compound	case	functional	remark	result
MgZnO2 (Pmc21) with 6.25% of the O sites occupied by F (2.6×10²¹ cm⁻³)	ordered alloy, periodic array of neutral dopants, site beside 2 Mg and 2 Zn, at the undoped r2SCAN lattice, site symmetry m, no spin-orbit coupling	TASK on r2SCAN geometries	not checked against measurements; another form is close in energy, and other methods may prefer it	shift of the valence band edge on doping (aligned at the host's cores) -0.112 eV; spectral weight kept by the valence band edge 85 %; share of the valence band edge on F 0.1 %; shift of the conduction band edge on doping (aligned at the host's cores) -0.336 eV; spectral weight kept by the conduction band edge 98 %; share of the conduction band edge on F 2.0 %
4H-SiC (space group P6₃mc) in which Se replaces 2.78% of the C atoms (1.3×10²¹ cm⁻³)	ordered neutral dopant array, h-type site with 4 silicon neighbours, undoped r2SCAN cell, mirror (m) site symmetry, no spin-orbit coupling	TASK on r2SCAN geometries	not checked against measurements; another form is close in energy, and other methods may prefer it	shift of the valence band edge on doping (aligned at the host's cores) -0.002 eV; spectral weight kept by the valence band edge 92 %; share of the valence band edge on Se 6.9 %
InSb (F-43m) with Mg replacing 6.25% of the In atoms (9.0×10²⁰ cm⁻³)	neutral dopants in a periodic supercell, lattice constants fixed at the undoped r2SCAN+rVV10 values, without SOC	LAK on r2SCAN geometries	not checked against measurements	shift of the valence band edge on doping (aligned at the host's cores) 0.052 eV; spectral weight kept by the valence band edge 99 %; share of the valence band edge on Mg 0.4 %; shift of the conduction band edge on doping (aligned at the host's cores) 0.179 eV; spectral weight kept by the conduction band edge 95 %; share of the conduction band edge on Mg 0.8 %
3C-SiC (F-43m) with B on 1.56% of the Si sites (7.6×10²⁰ cm⁻³)	periodic array of neutral dopants, at the undoped r2SCAN lattice, no spin-orbit coupling	LAK on r2SCAN geometries	not checked against measurements	shift of the valence band edge on doping (aligned at the host's cores) 0.102 eV; spectral weight kept by the valence band edge 94 %; share of the valence band edge on B 1.3 %; shift of the conduction band edge on doping (aligned at the host's cores) 0.066 eV; spectral weight kept by the conduction band edge 100 %; share of the conduction band edge on B 0.2 %
O-site-doped InGaZnO4 (R3m, F/(F + O) = 1 at.%, N_F = 4.9×10²⁰ cm⁻³)	Ga and Zn in different layers, q = 0 dopant with periodic images, nearest neighbors 1 Ga and 3 Zn, r2SCAN lattice of the undoped host, site point group 3m, no SOC	LAK on r2SCAN geometries	not checked against measurements; another form is close in energy, and other methods may prefer it	shift of the valence band edge on doping (aligned at the host's cores) -0.028 eV; spectral weight kept by the valence band edge 92 %; share of the valence band edge on F 0.1 %; shift of the conduction band edge on doping (aligned at the host's cores) -0.031 eV; spectral weight kept by the conduction band edge 99 %; share of the conduction band edge on F 0.2 %
heavily zinc-doped GaSb (F-43m, 1.1×10²¹ dopant atoms/cm³ on 6.25% of the gallium sites)	neutral dopants in a periodic supercell, lattice constants fixed at the undoped r2SCAN+rVV10 values, without SOC	TASK on r2SCAN geometries	not checked against measurements	shift of the valence band edge on doping (aligned at the host's cores) 0.130 eV; spectral weight kept by the valence band edge 98 %; share of the valence band edge on Zn 2.0 %; shift of the conduction band edge on doping (aligned at the host's cores) 0.146 eV; spectral weight kept by the conduction band edge 96 %; share of the conduction band edge on Zn 1.3 %
diamond (Fd-3m) with As_C defects at a concentration of 5.5×10²¹ cm⁻³ (site fraction 3.12%)	without spin-orbit coupling, periodic arrangement of neutral dopant atoms, undoped bulk r2SCAN cell dimensions	r2SCAN	not checked against measurements	shift of the valence band edge on doping (aligned at the host's cores) -0.005 eV; spectral weight kept by the valence band edge 95 %; share of the valence band edge on As 4.8 %; shift of the conduction band edge on doping (aligned at the host's cores) -0.358 eV; spectral weight kept by the conduction band edge 96 %; share of the conduction band edge on As 14 %
AlSb (F-43m) with C replacing 3.12% of the Sb atoms (5.4×10²⁰ cm⁻³)	neutral dopants in a periodic supercell, lattice constants fixed at the undoped r2SCAN+rVV10 values, without SOC	r2SCAN	not checked against measurements	shift of the valence band edge on doping (aligned at the host's cores) 0.052 eV; spectral weight kept by the valence band edge 95 %; share of the valence band edge on C 0.9 %; shift of the conduction band edge on doping (aligned at the host's cores) -0.003 eV; spectral weight kept by the conduction band edge 63 %; share of the conduction band edge on C 4.7 %
2H-MoTe2 (P63/mmc) with a substitutional Tc_Mo density of 5.4×10²⁰ cm⁻³ (4.17% of the Mo sublattice)	bulk, neutral dopants in a periodic supercell, pristine r2SCAN+rVV10 lattice constants, C2v site symmetry, SOC neglected	r2SCAN on r2SCAN+rVV10 geometries	not checked against measurements; another form is close in energy, and other methods may prefer it	shift of the valence band edge on doping (aligned at the host's cores) -0.025 eV; spectral weight kept by the valence band edge 94 %; share of the valence band edge on Tc 5.0 %; spin splitting of the valence band edge (minority minus majority) 0.045 eV; shift of the conduction band edge on doping (aligned at the host's cores) -0.028 eV; spectral weight kept by the conduction band edge 83 %
Mo_Zn-doped MgZnO2 (Pmc2_1, 3.12% of Zn sites, 6.6×10^20 cm^-3)	ordered alloy, periodic array of neutral dopants, at the undoped r2SCAN lattice, site symmetry 1, no spin-orbit coupling	r2SCAN	not checked against measurements; another form is close in energy, and other methods may prefer it	shift of the valence band edge on doping (aligned at the host's cores) -0.012 eV; spectral weight kept by the valence band edge 90 %; share of the valence band edge on Mo 0.0 %; spin splitting of the valence band edge (minority minus majority) 0.003 eV; shift of the conduction band edge on doping (aligned at the host's cores) -0.086 eV; spectral weight kept by the conduction band edge 58 %
Si3Ge:Zn (P-4m2, [Zn] = 7.5×10²⁰ cm⁻³, 6.25% of Ge sites)	ordered alloy phase, periodic dopants in the neutral charge state, undoped r2SCAN lattice vectors, spin-orbit effects omitted	TASK on r2SCAN geometries	not checked against measurements	shift of the valence band edge on doping (aligned at the host's cores) 0.280 eV; spectral weight kept by the valence band edge 86 %; share of the valence band edge on Zn 7.0 %; shift of the conduction band edge on doping (aligned at the host's cores) 0.110 eV; spectral weight kept by the conduction band edge 96 %; share of the conduction band edge on Zn 1.7 %
GaAlAs2 in the P-4m2 structure with 12.5% Mg occupancy of the Al sublattice (1.4×10²¹ cm⁻³)	ordered alloy phase, periodic dopants in the neutral charge state, undoped r2SCAN lattice vectors, spin-orbit effects omitted	r2SCAN	not checked against measurements	shift of the valence band edge on doping (aligned at the host's cores) 0.108 eV; spectral weight kept by the valence band edge 95 %; share of the valence band edge on Mg 0.9 %; shift of the conduction band edge on doping (aligned at the host's cores) 0.071 eV; spectral weight kept by the conduction band edge 98 %; share of the conduction band edge on Mg 0.2 %